{"formula": "orthorhombic Y2Pt", "sg": "No. 62", "case": "Zn substituting for Pt (ZnPt), 1 out of 8", "xc": "r2SCAN meta-GGA", "substitution energy [eV]": 2.4}
{"formula": "tetragonal Ag3SiTe4", "sg": "No. 121", "case": "Ga substituting for Si (GaSi), 1 out of 5", "xc": "HSE06 hybrid DFT", "substitution energy [eV]": -0.2}
{"formula": "TaAs", "sg": "I41md", "case": "In substituting for Ta, 1 in 18", "xc": "DFT (PBEsol)", "substitution energy [eV]": 3.5}
{"formula": "triclinic Ca3RhZn3", "sg": "No. 2", "case": "Zr substituting for Ca (ZrCa) (8-fold site), 1 out of 12", "xc": "HSE06 hybrid DFT", "substitution energy [eV]": 0.1}
{"formula": "tetragonal SrCa5Mg4", "sg": "No. 123", "case": "Zr substituting for Ca (ZrCa) (site 2 of 3), 1 out of 20", "xc": "HSE06 hybrid DFT", "remark": "doubtful: it includes the strain energy of another functional's geometry", "substitution energy [eV]": 1.6}
{"formula": "cubic Cu7Sn", "sg": "No. 225", "case": "Bi substituting for Sn (BiSn), 1 out of 4", "xc": "DFT (PBEsol)", "remark": "doubtful", "substitution energy [eV]": 1.4}
{"formula": "trigonal Cr4VTe8", "sg": "No. 164", "case": "Se substituting for Te (Se_Te) (3-fold site), 1 out of 16", "xc": "MS-B86bl", "remark": "doubtful: it includes the strain energy of another functional's geometry", "substitution energy [eV]": -0.4}
{"formula": "monoclinic In2AlN2P", "sg": "No. 6", "case": "As substituting for P (AsP) (next to 4 In), 1 out of 4", "xc": "r2SCAN+SOC", "remark": "doubtful: it includes the strain energy of another functional's geometry", "substitution energy [eV]": 0.5}
{"formula": "cubic gallium phosphide", "case": "B substituting for Ga (BGa), 1 out of 27", "xc": "HSE06 hybrid DFT", "substitution energy [eV]": 1.4}
{"formula": "tetragonal FeMnAl2", "sg": "No. 123", "case": "Pt substituting for Fe (PtFe), 1 out of 8", "xc": "r2SCAN meta-GGA", "remark": "doubtful: the cells may be in different spin or electronic states, so their differences needn't come from the stated change", "substitution energy [eV]": -2.2}
{"formula": "Pb5Sn3Te8", "sg": "Cmmm", "case": "Na substituting for Pb (site 3 of 3), 1 in 10", "xc": "r2SCAN meta-GGA", "remark": "doubtful: the cells may differ in a second way, such as a distortion that only some of them made, so their differences needn't come from the stated change", "substitution energy [eV]": -0.8}
{"formula": "monoclinic La4LuScO9", "sg": "No. 8", "case": "Cl substituting for O (ClO) (site 1 of 9), 1 out of 18", "xc": "DFT (PBEsol)", "remark": "doubtful: two programs disagree under PBEsol", "substitution energy [eV]": 2.5}
{"formula": "cubic tantalum", "sg": "No. 229", "case": "substitutional Y (YTa), 1 out of 32", "xc": "AM05", "remark": "doubtful: it includes the strain energy of another functional's geometry", "substitution energy [eV]": 1.9}
{"formula": "tetragonal MgCdZn6S8", "sg": "No. 111", "case": "Bi substituting for Zn (BiZn) (site 1 of 3), 1 out of 12", "xc": "r2SCAN+rVV10", "substitution energy [eV]": 3.6}
{"formula": "rhombohedral Ca2ZrPbO6", "sg": "No. 146", "case": "S substituting for O (SO) (site 1 of 2), 1 out of 24", "xc": "HSE06 hybrid DFT", "substitution energy [eV]": 3.5}
{"formula": "hexagonal Ru3Ir", "sg": "No. 194", "case": "Ni substituting for Ru (NiRu), 1 out of 18", "xc": "DFT (PBEsol)", "substitution energy [eV]": 0.5}
{"formula": "trigonal Pd6SnTe2", "sg": "No. 157", "case": "Cl substituting for Te (ClTe), 1 out of 12", "xc": "DFT (PBEsol)", "substitution energy [eV]": 0.8}
{"formula": "hexagonal molybdenum dinitride", "sg": "No. 187", "case": "As substituting for N (AsN), 1 out of 36", "xc": "DFT (PBEsol)", "substitution energy [eV]": 3.9}
{"formula": "HfSn2Se6", "case": "Sc substituting for Hf (ScHf) in a sheet, 1 out of 4", "xc": "r2SCAN meta-GGA", "substitution energy [eV]": 0.3}
{"formula": "tetragonal yttrium dicarbide", "case": "Hf substituting for Y (HfY), 1 out of 8", "xc": "vdW-DF3-opt2", "remark": "doubtful: it includes the strain energy of another functional's geometry", "substitution energy [eV]": 1.0}
{"formula": "monoclinic K2SrCd2O4", "sg": "No. 12", "case": "Ba substituting for K (BaK), 1 out of 6", "xc": "HSE06 hybrid DFT", "remark": "doubtful: it includes the strain energy of another functional's geometry", "substitution energy [eV]": -1.5}
{"formula": "zincblende aluminum nitride", "case": "Pd substituting for Al (PdAl), 1 out of 27", "xc": "N12", "substitution energy [eV]": 6.9}
{"formula": "hexagonal zinc telluride", "sg": "No. 181", "case": "Be substituting for Zn (BeZn), 1 out of 12", "xc": "DFT-LDA", "remark": "doubtful: it includes the strain energy of another functional's geometry", "substitution energy [eV]": 0.3}
{"formula": "tetragonal SrMgPt2Zn", "sg": "No. 119", "case": "Ca substituting for Sr (CaSr), 1 out of 5", "xc": "r2SCAN+SOC", "remark": "doubtful: it includes the strain energy of another functional's geometry", "substitution energy [eV]": 0.0}